First-principles data

Calculations on the reaction Ru(CH2CHCHCH2)(PhEt)* → Ru(PhEt)* + CH2CHCHCH2* on Ru(0001) precovered with 7.5 O per nm² (1.59 nm² cell, PhEt: ethylbenzene) with harmonic transition-state theory on optB88-vdW//rev-vdW-DF2 (remark: the same calculation in rev-vdW-DF2 missed its lab check on clean surfaces' barriers; the barrier may be far too high, as the path may not begin at the reactant's lowest pose; DFT didn't follow the whole path; the saddle is mainly another motion than the bond's breaking; may be too fast, as any rise to the separated fragments isn't counted) yield a log10 of the reaction probability per collision from the gas (300 °C, if the layer doesn't block it) of -0.9.
Calculations on the formation of Mo(CO)₅* and CO* from Mo(CO)₆* on the (110) facet of Mo already carrying 9.1 CO* per nm² (surface cell area 1.75 nm²) with harmonic transition-state theory on optB88-vdW//rev-vdW-DF2 (remark: the same calculation in rev-vdW-DF2 missed its lab check on clean surfaces' barriers; any barrier to entering the layer is left out; may be too fast, as any rise to the separated fragments isn't counted) yield a log10 of the reaction probability per collision from the gas (300 °C, if the layer doesn't block it) of 0.0.
Calculations on the reaction Ir(EtCp)(CO)2* → Ir(EtCp)(CO)* + CO* on Ir(111) precovered with 5.6 NH per nm² (surface cell area 1.61 nm²) with harmonic transition-state theory on r²SCAN+rVV10//rev-vdW-DF2 (remark: the same calculation in rev-vdW-DF2 missed its lab check on clean surfaces' barriers; the layer has a lower arrangement that the search missed; the barrier may be too high, as the path starts above the reactants' lowest state; the layer rearranges into a higher form than its reference, and a lower one may exist; the search may have missed a lower arrangement of the layer; may be too fast, as any rise to the separated fragments isn't counted) yield a log10 of the reaction probability per collision from the gas (300 °C, if the layer doesn't block it) of 0.0.
Calculations on the reaction Co(iPr-dad)2* → Co(iPr-dad)* + iPr-dad* on Si-terminated CoSi2(111) precovered with 6.1 H per nm² (1.49 nm² cell, iPr-dad: 1,4-diisopropyl-1,4-diazabutadiene) with harmonic transition-state theory on optB88-vdW//rev-vdW-DF2 (remark: the same calculation in rev-vdW-DF2 missed its lab check on clean surfaces' barriers; a structure isn't fully relaxed; any barrier to entering the layer is left out; may be too fast, as any rise to the separated fragments isn't counted) yield a log10 of the reaction probability per collision from the gas (300 °C, if the layer doesn't block it) of -3.6.
With harmonic transition-state theory on RPBE//rev-vdW-DF2, we obtain for the reaction Rh(C2H4)2(Cp)* → Rh(cyclo[CCHCHCHCH])(C2H4)2* + H* on Rh(211) precovered with 1.7 (Cp) per nm² (1.78 nm² cell) (remark: the layer rearranges into a higher form than its reference, and a lower one may exist; the search may have missed a lower arrangement of the layer; may be too fast, as any rise to the separated fragments isn't counted) a log10 of the reaction probability per collision from the gas (300 °C, if the layer doesn't block it) of -20.0.